DFT results

Crystal, Space group, Case, Functional, Remark, Result
gaseous CH2CCHNCH2, -, at 10 Pa with 100 Pa N2 as the bath gas, unimolecular rate theory on ωB97M(2)//PBE0-D3(BJ), the same calculation in ωB97M-V missed its lab check on main-group rates; faster routes may be missing, log10 of an upper bound on the total one-step unimolecular decomposition rate in s⁻¹ (100 °C) -19.0; log10 of an upper bound on the total one-step unimolecular decomposition rate in s⁻¹ (200 °C) -11.2; log10 of an upper bound on the total one-step unimolecular decomposition rate in s⁻¹ (300 °C) -6.4; log10 of an upper bound on the total one-step unimolecular decomposition rate in s⁻¹ (400 °C) -3.1; temperature at which an upper bound on the total one-step unimolecular decomposition rate reaches 0.01 s⁻¹ 445 °C
the aqueous cleavage of the Si-O bond of Si(OSiH3)3-OSiH3 (a cluster model of SiO2) by H2PO4⁻, -, "3 further explicit waters, etchant at 1 mol/L, associative path", ωB97M-V/C-PCM//B3LYP-D4, this method missed its lab check; the change with temperature is unreliable, "log10 of the Eyring rate per bond in s⁻¹ (80 °C, 1 mol/L of etchant) 1.7; log10 of the Eyring rate per bond in s⁻¹ (160 °C, 1 mol/L of etchant) 1.6"
In-N bond breaking by OH⁻(aq) in InN modeled as an InCl2(H2O)-NHIn(OH)2(H2O) cluster, -, "3 additional explicit water molecules, 1 M etchant, hydrolysis", ωB97M-V/C-PCM//B3LYP-D4, "this method missed its lab check; the change with temperature is unreliable; the metal has fewer neighbors than in many solids, so may react far more easily than its film; the metal may hold too few waters; ωB97M-V's barriers on metals are below measured ones; forms with a further bridge, which can be much lower, were left out", "log10 of the Eyring rate per bond in s⁻¹ (80 °C, 1 mol/L of etchant) 4.0"
hydrogenated amorphous SiCN with 21 atomic percent hydrogen (simulated as Si46N32C26H28), -, "reaction Si-N + H2 → Si-H + H-N of one molecule with one Si-N bond, at one 1.94 Å bond picked for a low transition state, with the attacked Si bonded to 2 N and 2 C, and the leaving N to 3 Si at angles of 103° and 144° to the bond, with the molecule beside it, before it reacts", r²SCAN+rVV10, the glass is a bond-switching model, Bader charge of the attacked Si 2.80 e; Bader charge of the leaving N -2.26 e; Bader charge of the molecule's attacking H -0.03 e; Bader charge of the transferred H 0.00 e
CdTe (F-43m) with I on 3.12% of the Te sites (4.5×10²⁰ cm⁻³), -, "periodic array of neutral dopants, at the undoped r2SCAN+rVV10 lattice, no spin-orbit coupling", HSE06 on r²SCAN geometries, this method missed its lab check; the sampled k-points may miss some valleys, rise of the absorption edge (undoped host with as many electrons in jellium) 1.110 eV; optical effective mass (undoped host with as many electrons in jellium) 0.338 m_e; unscreened plasma energy (undoped host with as many electrons in jellium) 1.36 eV
HfZrO4 (hafnium zirconium oxide), "Pc, No. 7", "Ta_Hf–Sr_Hf center, polar orthorhombic phase, Hf and Zr in alternate (001) planes, charge 0, spin 1/2, about C1 symmetry, nucleus: O with 1 O at 2.08 Å, 2 Zr at 2.20 to 2.33 Å and 2 Hf at 2.21 to 2.24 Å, 2.08 Å from the atom with the most spin", DFT-HSE06, this charge is never the stable one, net p spin on the atom (in its PAW sphere) 0.308 electrons
zincblende BN, -, "substitutional Zn impurity at the B site, charge state +1, S = 1, approximately C_3v symmetry", PBEsol on HSE06 geometries, -, net spin on all the B atoms 0.09 electrons; net spin on all the N atoms 1.78 electrons; net spin on all the Zn atoms 0.13 electrons
Ga2O3 in the amorphous phase, -, "O atom (bonded to 3 Ga; 2.91 Å from the defect) at an O vacancy (charge +2; the missing O was bonded to 3 Ga; nearest metals Ga at 2.1 Å, Ga at 2.1 Å, Ga at 2.2 Å, Ga at 3.1 Å and Ga at 3.1 Å)", HSE06 on r²SCAN geometries, such values missed their lab check; a learned potential made the glass, quadrupole coupling C_Q of ¹⁷O 5.58 MHz
a shorted capacitor of polar (Pca21) Hf0.5Zr0.5O2 (001) between Si-ended CoSi2(001) electrodes, -, "8 cation planes thick, ordered alloy, fluorite-type CoSi2 strained to fit the film, abrupt single-domain model, polarization counted from cubic fluorite, with 1/2 O added and 1/2 H added for each outermost cation at its top interface, at the top electrode", LDA on r²SCAN+rVV10 geometries, the same calculation in r2SCAN+rVV10 missed its lab check; the electrode is strained by up to 5.1%; an electrode reconstructed; electrons in the film probably pin an interface's barrier; includes any change in the interface's bonding, change in the electron barrier on polarization switching (pointing away from the electrode minus toward it) 1.65 eV
missing O atom near the SiO2-on-4H-SiC interface on the polar faces (model 3), -, "5.3 Å deep in amorphous SiO2 measured from interface 1, SiO2 on the (0001) Si face of 4H-SiC, site bonded to 2 Si atoms", DFT-r2SCAN, one site in one model; shallow levels aren't counted, stable charge with the Fermi level at the VBM of 4H-SiC 2 e; stable charge with the Fermi level at the CBM of 4H-SiC 0.00 e
amorphous-Al2O3/bixbyite-In2O3(001) stack, -, added Cl atom (bonded to 4 In at 2.43 to 2.79 Å; 2.5 Å into the bixbyite In2O3 from the interface) at an O vacancy with added Cl (charge +1; 2.5 Å into the bixbyite In2O3 from the interface) in a stack, HSE06 ΔSCF, atoms' shifts narrowly missed their lab check; one small model of the interface; includes a wider rearrangement of the stack, "core-level Cl 2p3/2 binding energy (from the valence band maximum of bixbyite In2O3, calibrated to one measured line) 197.11 eV"
reaction Rh(CO)* → Rh* + CO* on Si-terminated MnP-type RhSi(011) (axes b < a < c) precovered with 15.2 Si per nm², -, slab area 1.58 × 10⁻¹⁴ cm² per cell, r²SCAN+rVV10//rev-vdW-DF2, this method puts whole depositions too far uphill; the surface itself rearranges, reaction energy (each species adsorbed separately) 1.20 eV
WN (tungsten nitride), "Pm-3m, No. 221", Ir hopping between interstitial positions, RPBE on r²SCAN geometries, not checked against measurements, "migration barrier (in all three dimensions) 4.91 eV; solution energy at the highest saddle (against bulk Ir) 7.95 eV; energy of the true interstitial above the lowest form, where it takes a host atom's site 0.49 eV; migration barrier as a true interstitial, never resting on a host atom's site 5.19 eV"
inward diffusive transport of fluorine at the stepped (321)-oriented Mo surface, -, "6 F adatoms per cell (10.8 per nm²), the least tightly bound one going from its lowest-energy adsorbed state to its lowest-energy absorbed state up to 2.15 Å deep, the rest staying on the surface", rev-vdW-DF2, not checked against measurements; a lower route may have been missed, overall barrier (without zero-point energy) 5.00 eV; zero-point correction to the barrier 0.01 eV; rate prefactor (300 °C) 2.4e+12 s⁻¹
amorphous In-Ga-Zn oxide (In:Ga:Zn = 2:1:1), -, "Zn atom (bonded to 5 O at 1.99 to 2.15 Å), defect-free, quenched sample 8", DFT-r2SCAN, such values missed their lab check; a learned potential made the glass, quadrupole coupling C_Q of ⁶⁷Zn 19.2 MHz; field-gradient asymmetry η 0.70
HCOOH* → HCOO* + H* on acac-precovered Rh(111) (1.9 acac/nm²), -, "1.57 nm² cell, acac: acetylacetonate", RPBE//rev-vdW-DF2, any barrier to entering the layer is left out, energy of the transition state relative to the gas-phase reactant 0.47 eV
aqueous equilibrium [Au(SO4)(H2O)]⁻ + SO4²⁻ ⇌ [Au(SO4)2]³⁻ + H2O, -, "ligand, in any protonation state: sulfate", LC-ωPBE-D3(BJ)/SMD//B3LYP-D4 with no outer waters, the same calculation in ωB97M-V/SMD missed its lab check; the method's mean absolute error on like measurements is 10.4 log units, log10 of the binding constant at 25 °C 5.6
amorphous InGaZnO4 surface with 6.9 OH groups per nm², -, "band of the umbrella of CH3 bonded to N (mixed with the antisymmetric deformation of CH3 bonded to Si; 2 modes per cell) at the reacting site before the step O-H* + O-SiMe2(NMe2)* → (O)2SiMe2* + HNMe2 (earlier: SiMe2(NMe2)2 binds at O-H and loses NMe2 as HNMe2), computational cell 1.2 nm² in area", r²SCAN+rVV10, "such values missed their lab check in r2SCAN+rVV10; one small patch, and a learned potential made the glass", harmonic wavenumber (intensity-weighted mean) 1438 cm-1; harmonic wavenumber with D in place of H 1078 cm-1
α-quartz SiO2, -, "Cu_i–B_Si center, M_tot = 1 μ_B at q = +1, M_tot = 0 μ_B at q = 0", DFT-r2SCAN, -, mass-weighted displacement ΔQ between the charge states (+1/0) 4.17 amu^½ Å; largest displacement of an atom between the charge states (+1/0) 0.37 Å
AlH(CH3)2 adsorbed on Al-terminated γ-TiAl(110) precovered with 17.5 Al per nm², -, slab area 1.37 × 10⁻¹⁴ cm² per cell, r²SCAN+rVV10//rev-vdW-DF2, the same calculation in rev-vdW-DF2 missed its lab check on clean surfaces; an adsorbed state may be short-lived; the slab's lower magnetic state isn't used, adsorption energy (negative if bound) -1.53 eV; change in adsorption energy from the clean surface (positive if weaker) 0.28 eV
"(La, Mo)-codoped t-ZrO2 (P42/nmc) with dopants on 12.5% and 6.25% of cation sites, respectively", -, "fully relaxed Zr26La4Mo2O64 supercell, one special quasi-random structure", HSE06 on r²SCAN+rVV10 geometries, "not checked against measurements; the tetragonal cell is distorted, and is tetragonal only on average", highest filled level relative to the polar Pca21 phase's (aligned at the anions) -0.02 eV; lowest empty level relative to the polar Pca21 phase's (aligned at the anions) 0.33 eV
the reaction TiCl4* + SiI3* → TiCl3* + SiClI3* on Si/Ti-terminated Ti5Si3(0001), -, -, harmonic transition-state theory on RPBE//rev-vdW-DF2, "the program warned about an electronic state; an adsorbed state has a lower form, perhaps behind a barrier; a pose with a barely broken bond is lower; close to its periodic image, so may depend on the cell's size; a much lower path may exist; the path's real top is probably higher; only an estimate, as no saddle converged", "log10 of the backward rate constant in s⁻¹ (300 °C, per site at unit coverages) -0.3"
"Bi-doped Si3Ge (P-4m2, 1.56% of Ge sites substituted, 1.9×10²⁰ cm⁻³)", -, "ordered alloy phase, periodic dopants in the neutral charge state, undoped r2SCAN lattice vectors, spin-orbit effects omitted", LAK on r²SCAN geometries, not checked against measurements, energy of the conduction valley at 0.33 of the way from Γ to Z relative to the band edge (undoped host) 0.156 eV; change on doping in the energy of the conduction valley at 0.33 of the way from Γ to Z relative to the band edge 0.034 eV
MoSi2 (molybdenum silicide), "I4/mmm, No. 139", "Mg impurity, chemical potentials bounded by the elemental phases or spontaneous vacancy formation, competing compounds not considered", PBEsol on r²SCAN geometries, the same calculation in r2SCAN missed its lab check; may not be converged with the cell's size; this route is in doubt, "equilibrium activation energy of diffusion by Si vacancies, from its most stable site (Mo-rich) 2.59 eV; equilibrium activation energy of diffusion by Si vacancies, from its most stable site (Si-rich) 3.49 eV"
BCl3 on an initially clean (100) surface of TaC, -, molecularly adsorbed at 0.78 per nm², rev-vdW-DF2, -, shortest bond from adsorbate Cl to surface Ta 2.55 Å
the aqueous cleavage of the Si-O bond of Si(OSiH3)3-OSiH3 (a cluster model of SiO2) by HF with H3PO4, -, "3 further explicit waters, etchant at 1 mol/L, its parts already together, associative path", LC-ωPBE-D3(BJ)/SMD//B3LYP-D4, this method missed its lab check, "Gibbs energy barrier at 25 °C (largest rise from the reactants or any minimum reached first) 70.6 kJ/mol; log10 of the Eyring rate per bond in s⁻¹ (25 °C, 1 mol/L of preassociated etchant) 0.4"
hafnon (HfSiO4), -, "P_Si–F_O center, charge -1, spin 1/2, about C1 symmetry, nucleus: O with 1 P at 1.78 Å and 2 Hf at 2.04 to 2.08 Å, 1.78 Å from the atom with the most spin", DD-PBE0 on HSE06 geometries, this charge is never the stable one, isotropic ¹⁷O hyperfine coupling a -124 MHz; axial ¹⁷O hyperfine coupling b (A∥ = a + 2b) -20.0 MHz; net spin on the atom (in its Voronoi cell) 0.132 electrons
amorphous oxide with a metal composition of In:Ga:Zn = 3:2:1, -, "In atom (neighbours O at 2.05, 2.11, 2.13, 2.13 and 2.64 Å; nearest metal In at 3.21 Å; 2.4 Å from the defect) at an O vacancy (charge +2; the missing O was bonded to 2 In, 1 Ga and 1 Zn; nearest metals In at 2.4 Å, In at 2.5 Å, Ga at 2.6 Å, Zn at 2.9 Å and Zn at 3.0 Å)", LAK ΔSCF on r²SCAN geometries, "not checked against measurements; a learned potential made the glass; without the cell's charged background, about 0.2 eV higher per unit of positive charge", core-level In 3d binding-energy shift (relative to its element's mean in the defect-free film) 0.42 eV
alpha-Al2O3, "R-3c, No. 167", "Co_Al center, charge -1, spin 3/2, about C3 symmetry, nucleus: Al with 6 O at 1.81 to 1.98 Å, 3.57 Å from the atom with the most spin, mean of 3 alike", DD-PBE0 on HSE06 geometries, the isotropic part lacks core polarization, isotropic ²⁷Al hyperfine coupling a 0.46 MHz; axial ²⁷Al hyperfine coupling b (A∥ = a + 2b) 0.43 MHz
substitutional O replacing the dangling-bond N of the Ga3 back-bonded site near a SiO2–polar GaN interface, -, 1.1 Å into the GaN from its (000-1) nitrogen-face interface with SiO2 (interface 2), DFT-r2SCAN, one site in one model; not checked against measurements, passivation reaction energy (negative if exothermic) exchanging atoms with O2 molecules and N2 molecules (Fermi level at mid-gap of GaN) -4.29 eV
H_i near the a-Al2O3/a-Si3N4 interface, -, "host a-Si3N4, depth from interface 2: 4.0 Å, bonded neighbors: 1 N at q = +1, 1 N at q = -1", DFT-HSE06, "one site in one model; the H stays a proton, with its electrons on the stack's own atoms", "net spin moment (charge state -1) 0.00 μB; length of the H atom's shortest bond, to N (charge state -1) 1.015 Å; intrinsic atomic orbital (IAO) charge of the H atom (charge state -1) 0.32 e"
Ge, "P63/mmc, No. 194", "hexagonal-diamond structure, in tension along [0001], other stresses relaxed", RPBE, the same calculation in r2SCAN missed its lab check, ideal tensile strength (first peak of the true stress) 11.1 GPa